Calculated properties

Formula; Space group; Theory; Cell volume per atom [Å³/atom]
Zr2VS3Se3; P3m1; PBE+D3(BJ); 21.3